Simulation summary

Formula, Symmetry, Case, measured, Theory, Remark, Result
Al3Ga5Se8, "P3m1, trigonal", "+2% biaxial strain in the (0001) plane, other dimensions held", -, r2SCAN+D3(BJ), -, electron effective mass 0.55 m_e
Ag3Pd3Sn2, "Pmm2, orthorhombic", -, -, PBEsol, -, density of states within about 0.2 eV of the Fermi level 0.418 states/eV per atom
sphalerite (zinc(II) sulfide), -, -1.5% biaxial strain in the (001) plane, "unstrained ZnS (β, F-43m): band gap = 3.6 eV (0 K)", GW (G₀W₀@PBE), -, calculated smallest direct gap 3.172 eV
N2NbTa, "P-6m2, hexagonal", -, -, MS2, -, volume 10.7 Å³/atom
TaTe2, R-3m, -, -, LDA, without LO-TO splitting, highest zone-center phonon 220 cm-1
Pd2TeSeS2, Pc, -, -, LAK, -, calculated band gap 0.63 eV
Bi2Sb2Se3Te3, "Cm, monoclinic", -, -, PET-MAD-S 1.6+D3(BJ) (machine-learned potential), -, lowest optical phonon at the zone centre (negative if imaginary) 32.99 cm⁻¹
Si5GeN8, Pm, +3% biaxial strain in the (001) plane, -, PBE, -, "hole mass (harmonic mean over directions) 1.069 m_e; energy relative to the unstrained cell 25.12 meV/atom; mean in-plane stress, positive in tension 11.94 GPa"
Mo4S5Se3, "Pm, monoclinic", Pm order with 50% unlike pairs, -, HSE06, -, calculated smallest direct gap 1.750 eV
Sc4SeTe5, "R-3m, rhombohedral", -, -, optB88-vdW, -, formation energy -1.36 eV/atom
Hf2S8TiZr, -, sheet, -, LAK, -, hole mass (harmonic mean over directions) 0.272 m_e
Hf3S6Se2Zr, "Cm, monoclinic", +2.4% biaxial strain in the (100) plane, -, PBE+D3(BJ), -, longest distance from Hf to its first shell of neighbours 2.675 Å; strain normal to the (100) plane -0.969 %
zinc-blende indium monobismuthide, -, -, -, optB88-vdW, -, calculated band gap 0.00 eV
C2CrMo, "P4/mmm, tetragonal", on the lattice of CrTaC2, -, PET-OMat-S (machine-learned potential), -, bulk modulus 176 GPa
CCrNbSi, "R3m, rhombohedral", at 6 GPa, -, LDA, -, density of states within about 0.2 eV of the Fermi level 0.981 states/eV per atom; mean Fermi velocity 2.542 10⁵ m/s; largest spin moment on one atom 0.000 μB
Ge3Si3N8, Cc, -, -, PBE, -, volume 11.7 Å³/atom
Al2Ga2NP3, "Cm, monoclinic", -, -, GFN1-xTB (tight binding), -, longitudinal speed of sound in a polycrystal 6.256 km/s; transverse speed of sound in a polycrystal 3.502 km/s; elastic Debye temperature 432.5 K
MoS4V, "P-6m2, hexagonal", -1.2% biaxial strain in the (0001) plane, -, PBE+D3(BJ), -, lattice constant a 3.107 Å; lattice constant c 11.87 Å; density 4.605 g/cm³; mean distance to the nearest neighbour 2.361 Å; shortest distance from S to its first shell of neighbours 2.332 Å; longest distance from S to its first shell of neighbours 2.389 Å
Mg3HgO4, Cm, -, -, LDA, -, electron effective mass 0.27 m_e
BiCsF4, "R-3m, rhombohedral", -, -, SCAN, -, calculated smallest direct gap 4.935 eV
O6SnSr2Zr, "I4/m, tetragonal", -, -, PBEsol, -, electron effective mass 0.51 m_e
N6Nb4TiZr, "C2, monoclinic", at 3 GPa, -, r2SCAN, -, lattice constant a 5.473 Å; lattice constant b 9.179 Å; lattice constant c 5.364 Å; density 7.706 g/cm³; mean distance to the nearest neighbour 2.151 Å; shortest distance from Ti to its first shell of neighbours 2.118 Å
MoO6Re, "P6/mmm, hexagonal", -, -, PET-OMAD-S (machine-learned potential), without LO-TO splitting, highest zone-center phonon 965 cm-1
palladium diphosphide, "C2/c, monoclinic", +1% biaxial strain in the (001) plane, -, LDA, -, volume 16.3 Å³/atom
GeIn2O7Si, "Cm, monoclinic", +4.5% shear strain between [001] and [010], -, HSE06@PBE, -, calculated band gap 4.25 eV
HfSSe, P3m1, -, -, rev-vdW-DF2, -, shear modulus (Hill average) 25.85 GPa; Young's modulus (Hill average) 62.66 GPa; elastic constant C11 130.3 GPa; elastic constant C12 25.51 GPa; elastic constant C13 8.49 GPa
CMoN5Nb5, "P3m1, trigonal", at 8 GPa, -, LDA, -, density of states within about 0.4 eV of the Fermi level 0.487 states/eV per atom
LiSc, "P4/nmm, tetragonal", P4/nmm order with 17% unlike pairs, -, r2SCAN+D3(BJ), -, formation energy 0.08 eV/atom
PtSiZr, "P4_222, tetragonal", -, -, SevenNet-0 (machine-learned potential), -, formation energy -0.67 eV/atom
BaO6PbZr2, "I-42m, tetragonal", -, -, revTPSS, -, hole mass (harmonic mean over directions) 1.181 m_e
AuGaAlSb3, Imm2, -, -, SCAN, doubtful: it includes the strain energy of another functional's geometry, formation energy -0.10 eV/atom
tricobalt carbide, "Pnma, orthorhombic", -2.4% uniaxial strain along [100], -, PBEsol, -, calculated band gap 0.00 eV